Simulation summary

When perovskite sodium antimonate (100) is calculated with band alignment in G0W0 (on r2SCAN's bands) (remark: about 1.5 eV more on a face of like energy), the barrier for electrons from rutile TiO2 by G0W0 at the most stable face is 0.08 eV. When orthorhombic perovskite praseodymium gallate (100) is calculated with band alignment in G0W0 (on r2SCAN's bands) (remark: about 0.7 eV more on a face of like energy; 4f levels left out), the barrier for electrons from rutile TiO2 by G0W0 at the most stable face is 2.70 eV.